compound & case & theory & remark & sole stable charge state within the Al$_{0.25}$Ga$_{0.75}$N band gap [e] \\
\hline
Se_N substitutional at an N dangling-bond site with two Al and one Ga neighbour, near a SiO$_2$/polar-face Al$_{0.25}$Ga$_{0.75}$N interface & 1.0 Å deep in Al$_{0.25}$Ga$_{0.75}$N, interface 2, N-face (000$\bar{1}$) Al$_{0.25}$Ga$_{0.75}$N/SiO$_2$ & TASK & one site in one model; shallow levels aren't counted & 0.00 \\
Ga on Al's site near the interface of Al2O3 on Al0.25Ga0.75N(0001) & 4.8 Å into the amorphous Al2O3 from interface 1, the Ga face, (0001), of Al0.25Ga0.75N against Al2O3, at a site bonded to 4 O & r²SCAN & one site in one model; shallow levels aren't counted & 0.00 \\
aluminum dangling bond with three N neighbours plus an added F atom, near the interface of Si$_3$N$_4$ grown on the polar faces of Al$_{0.25}$Ga$_{0.75}$N & in the Al$_{0.25}$Ga$_{0.75}$N layer, 0.7 Å from its metal-polar (0001) boundary with Si$_3$N$_4$ (interface 1) & HSE06 & one site in one model; shallow levels aren't counted; a lower structure may be missing & 0.00 \\